Calculated properties

Within r2SCAN, Rh3AsP (I212121) (+2.4% biaxial strain in the (100) plane) is found to have a maximum first-shell P–neighbour separation r_max of 2.557 Å and a perpendicular strain ε⊥ along the (100) normal of -2.464 %.
ordered In0.6Ga0.2Al0.2P (Cm) (at 6 GPa) was studied in r2SCAN, where its maximum first-shell P–neighbour separation r_max equals 2.508 Å and its ΔV/V equals -6.605 %.
SrTaP2O8 (C2/m) (-2% biaxial strain parallel to (001)) was studied in PBEsol, where its maximum first-shell P–neighbour separation r_max equals 1.559 Å and its perpendicular strain ε⊥ along the (001) normal equals 2.203 %.
Within r2SCAN, Ti4PAsBiSb (P2/m) (-3% biaxial strain parallel to (001)) is found to have a maximum first-shell P–neighbour separation r_max of 2.400 Å and a perpendicular strain ε⊥ along the (001) normal of 3.063 %.
NiSi2P3 (Imm2) (+1% uniaxial strain along [100]) was studied in r2SCAN, where its maximum first-shell P–neighbour separation r_max equals 2.275 Å and its mean transverse normal strain equals -0.246 %.
B4PAsSb2 (Pmm2) was studied in HSE06, where its maximum first-shell P–neighbour separation r_max equals 2.050 Å.
Ga2Al2N3P (Cmm2) (+1% biaxial strain parallel to (001)) was studied in r2SCAN, where its maximum first-shell P–neighbour separation r_max equals 2.230 Å and its perpendicular strain ε⊥ along the (001) normal equals -1.072 %.
AgCu2PS4 (Pmn21) (-1.6% biaxial strain parallel to (001)) was studied in r2SCAN, where its maximum first-shell P–neighbour separation r_max equals 2.071 Å and its perpendicular strain ε⊥ along the (001) normal equals 1.219 %.
Within HSE06, In2Al3GaAs4P2 (Cm) (at 2 GPa) is found to have a maximum first-shell P–neighbour separation r_max of 2.536 Å and a ΔV/V of -2.583 %.
Within PBEsol, Ga2AlN2P (Imm2) (+0.8% biaxial strain parallel to (001)) is found to have a maximum first-shell P–neighbour separation r_max of 2.317 Å and a perpendicular strain ε⊥ along the (001) normal of -0.883 %.
Within r2SCAN, ordered AlP0.5As0.5 (Pmc21) (ε_[100] = +0.5%, uniaxial) is found to have a maximum first-shell P–neighbour separation r_max of 2.386 Å and a mean transverse normal strain of -0.121 %.
HgP2 (Pna21) was studied in r2SCAN, where its maximum first-shell P–neighbour separation r_max equals 2.564 Å.
Within r2SCAN, OsSi4P4 (P1) (ε_[010] = +1.5%, uniaxial) is found to have a maximum first-shell P–neighbour separation r_max of 2.475 Å and a mean transverse normal strain of -0.329 %.
Within r2SCAN, wurtzite-derived Mg2PN3 (ε_[001] = -1%, uniaxial) is found to have a maximum first-shell P–neighbour separation r_max of 1.687 Å and a mean transverse normal strain of 0.264 %.
Within r2SCAN, AgPS (Pnma) (-1.2% biaxial strain parallel to (001)) is found to have a maximum first-shell P–neighbour separation r_max of 2.406 Å and a perpendicular strain ε⊥ along the (001) normal of 1.253 %.
orthorhombic WP2 (-2% biaxial strain parallel to (100)) was studied in r2SCAN, where its maximum first-shell P–neighbour separation r_max equals 2.132 Å and its perpendicular strain ε⊥ along the (100) normal equals 1.404 %.
Within r2SCAN, Hg3In3As2PSe3 (Cm) (+3% biaxial strain parallel to (010)) is found to have a maximum first-shell P–neighbour separation r_max of 2.613 Å and a perpendicular strain ε⊥ along the (010) normal of -2.337 %.
Within r2SCAN, Ba2Zn4Bi3P (C222) is found to have a maximum first-shell P–neighbour separation r_max of 2.585 Å.
Within HSE06, ordered Ga0.5Al0.5BP2 (Amm2) (-2% biaxial strain parallel to (001)) is found to have a maximum first-shell P–neighbour separation r_max of 2.298 Å and a perpendicular strain ε⊥ along the (001) normal of 1.172 %.
Within r2SCAN, Li3PSe4 (Pmn21) (at 1.5 GPa) is found to have a maximum first-shell P–neighbour separation r_max of 2.207 Å and a ΔV/V of -4.754 %.
MoP2 (C2/m) (at 6 GPa) was studied in r2SCAN, where its maximum first-shell P–neighbour separation r_max equals 2.730 Å and its ΔV/V equals -3.015 %.
ordered In0.75Al0.25P0.25As0.75 (Pmm2) (at 4 GPa) was studied in HSE06, where its maximum first-shell P–neighbour separation r_max equals 2.527 Å and its ΔV/V equals -5.292 %.
Within r2SCAN, GaAl2P3 (Imm2) is found to have a maximum first-shell P–neighbour separation r_max of 2.368 Å.
NbP2 (C2/m) (ε_[010] = +2.4%, uniaxial) was studied in r2SCAN, where its maximum first-shell P–neighbour separation r_max equals 2.934 Å and its mean transverse normal strain equals -0.446 %.